Simulation summary

- MnSnO3 (R3c): GGA-PBE (remark: not the ground state) magnetic moment per atom 1.0 μB per atom
- intermetallic ScZn3 (P6_3/mmc): GGA-PBEsol a-axis lattice constant 5.786 angstrom, cell parameter along the c axis 4.301 angstrom, volumetric mass density 6.421 g/cc, mean NN distance 2.699 angstrom, shortest interatomic distance 2.674 angstrom
- InGaTe2 (P4/mmm), neutral In vacancy, 32-atom cell: GGA-PBE density of states N(E) averaged over approximately E_F ± 0.4 eV 0.419 states/eV per atom
- B2 iron monoaluminide(110) surface, film thickness 10.1 Å: LDA magnetic moment per atom 0.6 μB per atom
- In4NP2As (R3m), neutral P_N center, 32 atoms per supercell, pure elements as reference: GGA-PBE (remark: doubtful) defect formation enthalpy ΔH_f -1.7 eV
- ZrSi2-type hafnium digermanide, neutral Hf_i center, 30 atoms per supercell: GGA-PBEsol density of states N(E) averaged over approximately E_F ± 0.4 eV 0.333 states/eV per atom
- TaSi3C4 (P3m1): GGA-PBE density of states N(E) averaged over approximately E_F ± 0.2 eV 0.340 states/eV per atom
- vacancy-ordered double perovskite cesium chlorostannate(111) surface (Fm-3m), film thickness 12.4 Å: LDA electron affinity 4.4 eV
- TaTiZnSi (tantalum titanium zinc silicide) (Fmmm): MACE-MPA-0 (machine-learned potential) E_form -0.3 eV/atom
- ilmenite-type ZnSnO3 (R-3), In substituting for Sn, 1 in 8: PBE+D3(BJ) (remark: doubtful: it includes the strain energy of another functional's geometry) substitutional energy 1.9 eV
- WMoVS6 (tungsten molybdenum vanadium sulfide) (Cm): vdW-DF-cx density of states N(E) averaged over approximately E_F ± 0.2 eV 0.380 states/eV per atom
- rhombohedral tungsten(IV) sulfide, Se_S center (site 1 of 2), 1 out of 24: GFN1-xTB (tight binding) (remark: doubtful: it relaxed to a cell whose proportions differ from the given one's by over 8%) computed largest E_g near the Fermi energy 1.797 eV, computed electronic gap between occupied and empty levels 1.797 eV; vs observed: undoped WS2 (3R, R3m): optical gap 2.07 eV